DFT results

AlZn2 (I4/mmm, No. 139) was studied in PBEsol, where its frequency of the lowest Γ-point optical mode (negative values denote imaginary frequencies) equals 111.2 cm^-1.

Within PBEsol, RbNaHgF6 (P312) (remark: doubtful: two programs disagree under PBEsol) is found to have a frequency of the lowest Γ-point optical mode (negative values denote imaginary frequencies) of 44.63 cm^-1.

Al2Sr3O6 (I4/mmm, No. 139) was studied in PBEsol, where its frequency of the lowest Γ-point optical mode (negative values denote imaginary frequencies) equals 98.66 cm^-1, its average high-frequency dielectric constant equals 3.728, its direction-averaged lattice contribution to the thermal conductivity at 300 K equals 8.232 W/m·K, its basal-plane (⊥ c) lattice thermal conductivity at T = 300 K equals 9.381 W/m·K, its lattice thermal conductivity parallel to c (300 K) equals 5.934 W/m·K and its direction-averaged lattice contribution to the thermal conductivity at 300 K with every element isotopically pure equals 8.257 W/m·K.

AuScSe2 (R3m, No. 160) was studied in r2SCAN, where its frequency of the lowest Γ-point optical mode (negative values denote imaginary frequencies) equals -41.50 cm^-1.